Simulation summary

[PBE] ZnCo (10-10) surface [No. 194], thickness t = 9.0 Å: γ_surf = 1.10 J m⁻²
[PBE] ordered HgS0.5Se0.5 (10-10) surface [No. 186], thickness t = 11.3 Å: γ_surf = 0.18 J m⁻²